formula; system; functional; remark; A_iso(⁶⁹Ga) [MHz]; ⁶⁹Ga anisotropic hyperfine parameter b (A∥ = a + 2b) [MHz]
GaN (gallium(III) nitride); interstitial Rh atom (Rhᵢ), charge +1, spin 1, about C3v symmetry, nucleus: Ga with 4 N at 1.92 to 2.02 Å and 1 Rh at 2.60 Å, 2.6 Å from the atom with the most spin, mean of 3 alike; HSE06; the isotropic part lacks core polarization; -6.47; -0.47